Crystal & Symmetry & Case & Functional & DOS within ~0.4 eV of E$_F$ [states/eV per atom] \\
\hline
InB$_3$P$_2$As$_2$ & Amm2 & Se$_\text{As}$ center, on 1 of 18 sublattice sites & r2SCAN+SOC & 0.116 \\
Ba$_2$Pt$_5$Ga$_4$ & Fmmm & Si$_\text{Ga}$ center, on 1 of 12 sublattice sites & HSE & 0.308 \\